Q: What does DFT-LDA give for the tetragonal dititanium nitride (001) surface in #141 (slab thickness = 10.9 Å)?
A: The mean distance to the closest neighbouring atom is 2.021 Å, the extent of the slab's atomic coordinates along the surface normal is 8.919 Å and the shortest interatomic distance d_min is 1.986 Å.

Q: What does r²SCAN give for the orthorhombic nickel germanide (010) surface (slab thickness = 6.9 Å)?
A: The DOS within ~0.2 eV of EF is 0.469 states/eV per atom.

Q: What does PBE+D3 give for the neutral V_Sn defect in orthorhombic SnGeO4 in #30 (24-atom supercell, referenced to the pure elements) (remark: doubtful: it includes the strain energy of another functional's geometry)?
A: The E_f is 10.06 eV.

Task: estimate the GGA-PBEsol result for the tetragonal BiCuOTe (100) surface in #129 (slab thickness = 4.0 Å).
Answer: vacuum work function 3.70 eV

Q: What does GGA-PBEsol give for monoclinic Nb2OSi in #5?
A: The compression modulus is 207 GPa.

Measurements on ZnP2 (P41212) find a formation enthalpy of -101.7 kJ/mol, or -0.3513 eV/atom (tetragonal, 298 K).
Q: What does GGA-PBEsol give for red zinc diphosphide?
A: The ΔEf is -0.24 eV per atom.

Task: estimate the rev-vdW-DF2 result for rhombohedral PbSi3C3Sn in #160.
Answer: unit cell dimension a 3.138 Å, c 42.84 Å, mass per unit volume 6.084 g cm⁻³, mean distance to the closest neighbouring atom 2.064 Å and average interlayer spacing 14.28 Å

Task: estimate the rigid-ion Morse (force field) result for the orthorhombic ZnMg5O6 (010) surface in #65 (slab thickness = 6.3 Å).
Answer: γ_surf 1.10 J/m2

Task: estimate the PBE+D3(BJ) result for the As_Se defect (site 1 of 2) in gamma-indium monoselenide (1 out of 14).
Answer: energy of substitution 1.49 eV

Q: What does PET-OMAD-S (machine-learned potential) give for monoclinic AlGaIn4AsP5 in #8?
A: The ΔEf is -0.27 eV per atom.

Q: What does CHGNet 0.3.0 (machine-learned potential) give for the orthorhombic WMo3Si8 (010) surface in #71 (slab thickness = 7.9 Å)?
A: The γ_surf is 0.62 J/m2.

Q: What does GGA-PBEsol give for tetragonal Sc2AgNaTe3Se in #123?
A: The DOS within ~0.4 eV of EF is 0.289 states/eV per atom.